Computed values

wurtzite gallium mononitride, K substitutional on Ga, charge -1, spin 1/2, about Cs symmetry, nucleus: Ga with 4 N at 1.93 to 1.96 Å, 1.96 Å from the atom with the most spin | r²SCAN on HSE06 geometries (remark: the isotropic part lacks core polarization; in a test radical the isotropic part was over 25% off the all-electron value) | Fermi contact term for ⁶⁹Ga -79.2 MHz | axial hyperfine coupling constant b of ⁶⁹Ga (with A∥ = a + 2b) -2.85 MHz